Computed values

| Compound | Space group | Case | Method | Remark | Surface energy per unit area [J/m^2] | measured |
|---|---|---|---|---|---|---|
| Cs2CuNbSe4(100) surface | Fddd, #70 | 5.7 Å film | PBEsol | - | 0.81 | - |
| L12 MnNi3(111) surface | - | 8.2 Å film | PBE | - | 1.98 | - |
| Co2NiSi6 | Immm | (001) surface, 5.6 Å film | WC | doubtful: it includes the strain energy of another functional's geometry | 1.98 | - |
| AgPbSn | Fmmm | (110) surface, 7.4 Å film | MACE-MPA-0 (machine-learned potential) | - | 0.40 | - |
| NiAs-type chromium antimonide(11-20) surface | P63/mmc, #194 | 4.0 Å film | PBE | - | 0.72 | - |
| CoCuNi(11-20) surface | P3m1, #156 | 5.0 Å film | EAM (force field) | - | 2.00 | - |
| ZrTaC2 | R-3m | (11-20) surface, 9.6 Å film | MACE-MPA-0 (machine-learned potential) | - | 2.96 | - |
| anhydrite (calcium sulfate) | - | (100) facet, 10.5 Å film | SevenNet-l3i5 (machine-learned potential) | - | 0.24 | - |
| B2TaTi(10-10) surface | R-3m, #166 | 5.6 Å film | PBE | - | 2.24 | - |
| Co6Pd(100) surface | C2/m, #12 | 3.9 Å film | MEAM (force field) | - | 2.18 | - |
| CoAl6 | I4/mmm | (100) surface, 5.6 Å film | EAM (force field) | - | 1.14 | - |
| CeAl3 | Pm-3m | (111) surface, 19.9 Å film | r2SCAN | - | 1.22 | - |
| chromium gallium carbide MAX phase(11-20) surface | - | 7.1 Å film | PBEsol | doubtful | 2.80 | - |
| CaSb2 (calcium diantimonide) | P21/m, #11 | (010) facet, 4.3 Å film | PBE | - | 0.47 | - |
| fcc cobalt(110) surface | - | 7.3 Å film | PBEsol | - | 2.88 | Co (Fm-3m): mean surface energy = 2.282 J/m² (high temperature, near melting point) |
| rock salt silver chloride(001) surface | - | 11.2 Å film | PBEsol | doubtful: it includes the strain energy of another functional's geometry | 0.24 | - |
| monoclinic silver carbonate(001) surface | - | 15.0 Å film | PET-OMat-S+D3(BJ) (machine-learned potential) | - | 0.65 | - |
| GeN6Si2Zn3(10-10) surface | P31m, #157 | 4.7 Å film | PET-MAD-S 1.6+D3(BJ) (machine-learned potential) | - | 1.81 | - |
| B2CoNi(100) surface | P21/m, #11 | 11.1 Å film | PBEsol | - | 2.90 | - |
| MnP-type NiSi | Pnma | (001) surface, 5.5 Å film | PBE | doubtful: it includes the strain energy of another functional's geometry | 1.88 | - |
| MgCdTe2 | R3m | (11-20) surface, 13.9 Å film | PBE+D3 | doubtful: it includes the strain energy of another functional's geometry | 0.39 | - |
| AlGaRu2(110) surface | P4/mmm, #123 | 8.4 Å film | PBEsol | - | 2.26 | - |
| elpasolite (dipotassium sodium hexafluoroaluminate) | - | (110) facet, 5.7 Å film | SevenNet-l3i5 (machine-learned potential) | - | 0.49 | - |
| orthorhombic tridymite (silica) | C2221, #20 | (110) facet, 4.4 Å film | PBE | - | 0.51 | SiO2 (amorphous): mean surface energy = 0.27 J/m² (surface enthalpy) |